DFT results

Task: estimate the r²SCAN+D3(BJ) result for a neutral Cu-on-Pd antisite in ZrTiPd2Cu2Al2 (space group P-4m2) (32-atom cell, from the pure elements) (remark: doubtful: it includes the strain energy of another functional's geometry).
Answer: defect formation energy 0.97 eV

Q: What does DFT-HSE06 give for Cu_{Ag} in tetragonal AgAl3As2Te2 (space group No. 115) (sublattice concentration 1/4) (remark: doubtful: it includes the strain energy of another functional's geometry)?
A: The ΔE_sub is -0.06 eV.